Computed values

Within r2SCAN with HSE06 band edges, interstitial H in chalcopyrite ZnSiP2 in I-42d (in the growth that favours it most) is found to have a defect formation energy E^f for a mid-gap Fermi level of 1.74 eV.
the La1 Pt2 Sc1 Si2 (10$\bar{1}$2) surface in P$\bar{3}$m1 (outermost layer Si, subsurface Pt) was studied in DFT-r2SCAN, where its surface formation energy equals 1.26 J m-2.